First-principles data

| formula | space group | case | theory | total spin moment per cell [μB] | maximum local spin moment [μB] |
|---|---|---|---|---|---|
| CdFe2O4 | I41/amd | neutral O vacancy, 28-atom cell | MS1 | 0.000 | 4.096 |